Simulation summary

Calculations on Ba<sub>2</sub>Pd intermetallic in Fd-3m, no. 227 with r2SCAN yield a calculated density of 4.56 g/cm³ and a cohesive energy of 3.17 eV/atom.
With r2SCAN, we obtain for HfTa2Nb in F-43m a calculated density of 13.96 g/cm³, an energy above the convex hull of competing phases of 102 meV/atom, a cohesive energy of 7.06 eV/atom and a DOS at E<sub>F</sub> of 1.58 per eV per atom.
With r2SCAN+rVV10, we obtain for orthorhombic SiSe<sub>2</sub> a calculated density of 3.68 g/cm³, an energy above the convex hull of competing phases of 15 meV/atom and a cohesive energy of 3.90 eV/atom. In the lab, it shows a density of 3.65 g/cm³. In the lab, SiSe2 (phase not stated) shows a cohesive energy of 3.61 eV per atom (heats of formation).
With r2SCAN+rVV10, we obtain for Cs2In2O3 in P213 a calculated density of 5.72 g/cm³, an energy above the convex hull of competing phases of 30 meV/atom and a cohesive energy of 3.74 eV/atom.
Calculations on PF<sub>3</sub>·2HF in P1, no. 1 with r2SCAN+rVV10 yield a calculated density of 2.16 g/cm³, an energy above the convex hull of competing phases of 70 meV/atom and a cohesive energy of 3.66 eV/atom.
With r2SCAN, we obtain for Heusler Ru<sub>2</sub>TaAl a calculated density of 11.73 g/cm³, an energy above the convex hull of competing phases of -205 meV/atom, a cohesive energy of 6.87 eV/atom and a DOS at E<sub>F</sub> of 0.01 per eV per atom.
With r2SCAN, we obtain for Nb2MoTcB6 in Amm2 a calculated density of 7.70 g/cm³, an energy above the convex hull of competing phases of 14 meV/atom, a cohesive energy of 6.83 eV/atom and a DOS at E<sub>F</sub> of 0.27 per eV per atom.
Calculations on W<sub>3</sub>Si<sub>4</sub>O<sub>8</sub>S<sub>6</sub> in C2/m, no. 12 with r2SCAN+rVV10 yield a calculated density of 4.91 g/cm³, an energy above the convex hull of competing phases of 40 meV/atom and a cohesive energy of 6.18 eV/atom.